non-crystalline SiO2 carrying 4.1 Si-CH3 moieties per nm², etch step (*O)3Si(CH3) + HF(g) + HF(g) → (*O)3SiF + CH4(g) + HF(g) (HF replacing CH3, with a second HF as the proton's relay), Si center with bond distances of 1.61, 1.64 and 1.66 Å to O and 1.84 Å to C before reaction, 1.84 Å bond cleaved, 1.45 nm² simulation cell
functional: HSE06-D3(BJ)//r²SCAN+rVV10 with a ωB97M-V cluster correction
remark: not checked against measurements; one patch of a glass that a learned potential made; one site of one small amorphous model
simultaneous adsorption energy of both reactant molecules (below zero when bound): -0.85 eV